{"formula": "Zr₃SnO₈", "sg": "P4̄3m", "xc": "DD-r2SCANH", "theoretical largest spacing between adjacent energy levels near the Fermi level [eV]": 6.424, "theoretical HOMO-LUMO energy gap ΔE_HL [eV]": 6.424}